a-HfO2 (6.7 OH/nm²), H2O adsorbed on a full inhibitor layer of CF3COOH (bound by CF3COOH + OH* → C2O2F3* + H2O; 4.2 per nm²), 1.19 nm² cell | transition-state theory on optB88-vdW//r2SCAN+rVV10 (remark: r2SCAN+rVV10 missed its lab check on layers' densities and losses; one patch of a glass that a learned potential made) | Arrhenius activation energy of molecular desorption (250 °C): 1.09 eV | log10 of the rate constant of molecular desorption in s⁻¹ (150 °C): 3.7 | log10 of the rate constant of molecular desorption in s⁻¹ (250 °C): 6.1 | log10 of the rate constant of molecular desorption in s⁻¹ (350 °C): 7.8 | log10 of the rate constant of molecular desorption in s⁻¹ (450 °C): 9.0
W(110) surface covered by half a monolayer of oxygen on triply coordinated sites in a (2×1) pattern, bis(ethylcyclopentadienyl)ruthenium adsorbed on a full inhibitor layer of butanethiol (bound by BuSH → C4H9S* + ½ H2; 5.3 per nm²), less one molecule per cell,, 1.70 nm² cell | transition-state theory on rev-vdW-DF2//r2SCAN+rVV10 (remark: not checked against measurements; the reference layer relaxed to a lower form; with estimated vibrations) | log10 of the rate constant of molecular desorption in s⁻¹ (150 °C): 11.8
a-InGaZnO4 (6.9 OH/nm²), reaction O-H* + Ru(PhEt)(Et-chd) → O-Ru(Et-chd)(PhEt·H)* (Ru(PhEt)(Et-chd) = (1-ethyl-1,4-cyclohexadiene)(ethylbenzene)ruthenium), 1.16 nm² cell, gas at 10 Pa | transition-state theory on rev-vdW-DF2//r2SCAN+rVV10 (remark: this method missed its lab check on sticking probabilities; a higher saddle may lie on the way; a lower path may exist; an unconfirmed saddle; crowded by its periodic images; from a constrained structure, not a true saddle; one patch of a glass that a learned potential made; the product can fall back, so it assumes a further step that takes 1 s; the slab has a lower form; with estimated vibrations) | log10 of the net rate per site in s⁻¹, ignoring competing reactions (150 °C): -13.9 | log10 of the net rate per site in s⁻¹, ignoring competing reactions (250 °C): -14.4 | log10 of the net rate per site in s⁻¹, ignoring competing reactions (350 °C): -14.7 | log10 of the net rate per site in s⁻¹, ignoring competing reactions (450 °C): -14.9
methylated amorphous SiO2 (a model of SiOCH), with 2.8 Si-CH3 and 1.4 OH per nm², reaction O-[C3H9Si]* + Mn(iPr-amd)2 → O-Mn(iPr-amd)* + [C3H9Si]iPr-amd (Mn(iPr-amd)2 = bis(N,N'-diisopropylacetamidinato)manganese) at a full inhibitor layer of (dimethylamino)trimethylsilane (bound by SiMe3(NMe2) + H* → SiC3H9* + C2H7N; 0.7 per nm²), 1.45 nm² cell, gas at 10 Pa | transition-state theory on optB88-vdW//r2SCAN+rVV10 (remark: not checked against measurements; one patch of a glass that a learned potential made; the slab may have a lower form; with estimated vibrations) | log10 of the rate constant of the reaction from the adsorbed state in s⁻¹ (250 °C): -12.5
Si(100)-(2×1), with one H on each dimer atom, carrying the product of Si-H* + Ru(C6H6)(chd) → Si-Ru(C6H6)(chd·H)*, H2 adsorbed, 1.18 nm² cell | transition-state theory on ωB97M-V//r2SCAN+rVV10 (remark: not checked against measurements) | Arrhenius activation energy of molecular desorption (250 °C): 0.02 eV | log10 of the rate constant of molecular desorption in s⁻¹ (150 °C): 12.1 | log10 of the rate constant of molecular desorption in s⁻¹ (250 °C): 12.1 | log10 of the rate constant of molecular desorption in s⁻¹ (350 °C): 12.1 | log10 of the rate constant of molecular desorption in s⁻¹ (450 °C): 12.1
clean TiN(100) surface, MoCl5 adsorbed on a full inhibitor layer of methanesulfonic acid (bound by MeSO3H → CH3SO3* + ½ H2; 5.6 per nm²), less one molecule per cell,, 1.78 nm² cell | optB88-vdW//r2SCAN+rVV10 (remark: not checked against measurements; the adsorbed precursor is ionized, so this holds only at about one per cell) | molecular adsorption energy (negative if bound): -1.43 eV
a-Al2O3 with 7.2 F/nm², MoCl5 adsorbed on a full inhibitor layer of aniline (bound by aniline → aniline*; 0.9 per nm²), 1.11 nm² cell | HSE06-D3(BJ)//r2SCAN+rVV10 (remark: not checked against measurements; includes a rearrangement of the surface; one patch of a glass that a learned potential made; the slab has a lower form) | molecular adsorption energy (negative if bound): -1.13 eV
H-terminated Ge(100)-(2×1), one H per surface dimer atom, reaction HfCl4 → HfCl3* + Cl*, 1.28 nm² cell, gas at 10 Pa | transition-state theory on optB88-vdW//r2SCAN+rVV10 (remark: r2SCAN+rVV10 missed its lab check on sticking probabilities; with estimated vibrations) | log10 of the rate constant of the reaction from the adsorbed state in s⁻¹ (250 °C): -2.7
amorphous MoO3 surface bearing 4.1 OH groups per square nanometer, a model of the native oxide on Mo metal, MoCl5 adsorbed on a full inhibitor layer of pyridine (bound by pyridine → C5H4N* + H*; 2.0 per nm²), 1.46 nm² cell | transition-state theory on rev-vdW-DF2//r2SCAN+rVV10 (remark: not checked against measurements; its electronic state is in doubt; one patch of a glass that a learned potential made; with estimated vibrations) | Arrhenius activation energy of molecular desorption (400 °C): 1.75 eV | log10 of the rate constant of molecular desorption in s⁻¹ (250 °C): 0.0 | log10 of the rate constant of molecular desorption in s⁻¹ (400 °C): 3.8 | log10 of the rate constant of molecular desorption in s⁻¹ (550 °C): 6.1
clean Mo(110), reaction MoOF4 → MoF4* + O* at a full inhibitor layer of acetic acid (bound by AcOH → C2H3O* + O* + ½ H2; 3.9 per nm²), 1.54 nm² cell | r2SCAN+rVV10 (remark: not checked against measurements) | reaction energy (from the separated reactants to the adsorbed products): -1.82 eV
Ru(0001), with a quarter layer of O in hcp hollows (2×2), reaction Ru(tmm)(CO)3 → C7H5O3Ru* + H* (by C-H scission, on the surface's metal atoms; Ru(tmm)(CO)3 = tricarbonyl(trimethylenemethane)ruthenium) at a full inhibitor layer of (dimethylamino)trimethylsilane (bound by SiMe3(NMe2) → SiC3H9* + C2H6N*; 1.1 per nm²), 1.76 nm² cell | optB88-vdW//r2SCAN+rVV10 (remark: not checked against measurements; the inhibitors move aside, over an unknown barrier) | transition-state energy (relative to the separated reactants): -0.63 eV | activation barrier (from the adsorbed state): 0.74 eV | shift of the transition-state energy by the inhibitor (inhibited less uninhibited surface, each at its best site): 0.73 eV
hydroxylated m-ZrO2(-111) surface (4.5 bridging OH/nm²), reaction Ru(acac)2(CO)2 → RuC12H14O6* (in which its C bonds to the surface's O; Ru(acac)2(CO)2 = bis(acetylacetonato)dicarbonylruthenium), 1.33 nm² cell | ωB97M-V//r2SCAN+rVV10 (remark: r2SCAN+rVV10 missed its lab check on barriers; crowded by its periodic images; includes a rearrangement of the surface; the adsorbed molecule has a nearly broken bond; the saddle may be that of another motion) | activation barrier (from the adsorbed state): 2.76 eV
β-Si3N4(0001) with 6.0 OH and 6.0 NH per nm², carrying the product of O-H* + Ru(acac)2(CO)2 → O-Ru(acac)(CO)2* + Hacac, reaction Ru(acac)(CO)2* + H2 → RuH(CO)2* + Hacac, 1.50 nm² cell | r2SCAN+rVV10 (remark: the precursor's own reaction is doubtful; the slab has a lower form) | length of the new Ru-H bond in the product: 1.54 Å
clean Cu(111), reaction Ru(tmm)(CO)3 → Ru(tmm)(CO)2* + CO* (Ru(tmm)(CO)3 = tricarbonyl(trimethylenemethane)ruthenium) at a full inhibitor layer of butanoic acid (bound by nPrCOOH → C4H7O2* + ½ H2; 6.1 per nm²), less one molecule per cell,, 1.48 nm² cell | rev-vdW-DF2//r2SCAN+rVV10 (remark: not checked against measurements; an unconfirmed saddle; the inhibitors move aside, over an unknown barrier) | transition-state energy (relative to the separated reactants): 2.20 eV | activation barrier (from the adsorbed state): 2.53 eV | shift of the transition-state energy by the inhibitor (inhibited less uninhibited surface, each at its best site): 2.25 eV
clean c-TaN(100), distorted, reaction Ru(EtCp)(dmpd) → C14H19Ru* + H* (by C-H scission, on the surface's metal atoms; Ru(EtCp)(dmpd) = (2,4-dimethylpentadienyl)(ethylcyclopentadienyl)ruthenium), 1.54 nm² cell | RPBE//r2SCAN+rVV10 (remark: r2SCAN+rVV10 missed its lab check on barriers; a higher saddle may lie on the way; a structure isn't fully relaxed; crowded by its periodic images; its electronic state is in doubt; other bonds change too; the adsorbed molecule has a nearly broken bond; the ideal slab's distortion is peculiar to this cell) | activation barrier (from the adsorbed state): 1.06 eV
amorphous WO3, OH coverage 4.1 nm⁻² (native WOx model), reaction C5H13O3Si* + H2 → C5H14O3Si + H* at a full inhibitor layer of trimethoxy(propyl)silane (bound by Si(nPr)(OMe)3 + H* → SiC5H13O2* + CH4O; 2.0 per nm²), 1.46 nm² cell, gas at 10 Pa | transition-state theory on HSE06-D3(BJ)//r2SCAN+rVV10 (remark: r2SCAN+rVV10 missed its lab check on layers' densities and losses; one patch of a glass that a learned potential made; the adsorbed and transition states count from slightly different forms of the surface; the reference surface relaxed to a lower form) | log10 of the net rate per site in s⁻¹, ignoring competing reactions (150 °C): -22.0 | log10 of the net rate per site in s⁻¹, ignoring competing reactions (250 °C): -17.3 | log10 of the net rate per site in s⁻¹, ignoring competing reactions (350 °C): -14.2 | log10 of the net rate per site in s⁻¹, ignoring competing reactions (450 °C): -11.9
clean C54-TiSi2(001) surface, reaction C4H9S* → C4H9* + S* at a full inhibitor layer of butanethiol (bound by BuSH → C4H9S* + H*; 5.1 per nm²), 1.57 nm² cell | RPBE//r2SCAN+rVV10 (remark: r2SCAN+rVV10 missed its lab check on layers' densities and losses; the slab has a lower form) | activation barrier: 0.78 eV
a-Ta2O5 (4.7 OH/nm²), reaction O-H* + MoCl5 → O-MoCl4* + HCl at a full inhibitor layer of butanethiol (bound by BuSH + OH* → C4H9S* + H2O; 3.1 per nm²), less one molecule per cell,, 1.27 nm² cell | HSE06-D3(BJ)//r2SCAN+rVV10 (remark: not checked against measurements; one patch of a glass that a learned potential made; the slab has a lower form) | reaction energy (from the separated reactants to the separated products): -1.11 eV
Si(100)-(2×1), with one OH and one H on each dimer, and every OH on the same side of the row versus methylated amorphous SiO2 (a model of SiOCH), with 2.8 Si-CH3 and 1.4 OH per nm², initial uptake of tricarbonyl(2,3-dimethylbutadiene)ruthenium with no inhibitor, precursor at 10 Pa | transition-state theory on r2SCAN+rVV10 (no better than guessing on published processes) (remark: this method missed its lab check on sticking probabilities; first steps on ideal surfaces, not a film's selectivity; one patch of a glass that a learned potential made; the slab may have a lower form; this approach missed its lab check on selectivity; uptake on SiOCH may be too low) | log10 of the uptake rate on hydroxylated Si over that on SiOCH (150 °C): -1.8
hydroxylated rutile SnO2(110), with 4.7 terminal OH and 4.7 bridging OH per nm², reaction C3H9OSi* + H* → C3H10OSi at a full inhibitor layer of (dimethylamino)trimethylsilane (bound by SiMe3(NMe2) + H* → SiC3H9* + C2H7N; 2.3 per nm²), 1.29 nm² cell | transition-state theory on ωB97M-V//r2SCAN+rVV10 (remark: r2SCAN+rVV10 missed its lab check on layers' densities and losses; no saddle was found; sensitive to the slab's thickness) | log10 of the net rate per site in s⁻¹, ignoring competing reactions (150 °C): -10.9 | log10 of the net rate per site in s⁻¹, ignoring competing reactions (250 °C): -5.2 | log10 of the net rate per site in s⁻¹, ignoring competing reactions (350 °C): -1.4 | log10 of the net rate per site in s⁻¹, ignoring competing reactions (450 °C): 1.4
hydroxylated (0001) face of hexagonal wurtzite ZnO with OH in bridging positions at 5.6 groups per nm², reaction HfCl4 → HfCl3* + Cl* at a full inhibitor layer of aniline (bound by aniline + OH* → C6H6N* + H2O; 4.9 per nm²), less one molecule per cell,, 1.44 nm² cell | HSE06-D3(BJ)//r2SCAN+rVV10 (remark: not checked against measurements; a product has no bond to the surface, and might desorb; a surface atom is drawn up, over an unknown barrier; other bonds change too; the polar slab has an unscreened field) | reaction energy (from the separated reactants to the adsorbed products): -1.56 eV